Simulation summary

formula	space group	case	theory	remark	result
SbB$_3$N$_4$	Pmm2, no. 25	on the lattice of AlB3N4	PBE+D3(BJ)	-	density of states within about 0.2 eV of the Fermi level 0.343 states/eV per atom
tantalum niobium phosphide (TaNb$_3$P$_4$)	Imm2, no. 44	-	DFT-PBEsol	-	density of states within about 0.2 eV of the Fermi level 0.207 states/eV per atom
InVSe4	P3m1	spins ferromagnetic	PBE+D3(BJ)	-	density of states within about 0.4 eV of the Fermi level 0.652 states/eV per atom; spin polarisation near the Fermi level -9.67 %; largest spin moment on one atom 0.940 μB
zirconium titanium oxide (Zr$_3$TiO$_8$)	Amm2, no. 38	-0.5% uniaxial strain along [100]	DFT-PBE	-	energy relative to the unstrained cell 0.141 meV/atom; uniaxial stress, positive in tension -0.692 GPa
In2GaN3	P3m1	-	PBEsol+D3	doubtful: it includes the strain energy of another functional's geometry	formation energy -0.34 eV per atom
RuPtRh2Al8	C2/m	-	DFT-PBE	-	mean distance from the Rh site to its 10 nearest neighbours 2.614 Å
CoNiAl2	R3m	-	PET-OMat-S (machine-learned potential)	-	volume 12.8 Å³ per atom
hcp hafnium	P6$_3$/mmc, no. 194	-	RPBE	-	lowest optical phonon at the zone centre (negative if imaginary) 81.04 cm⁻¹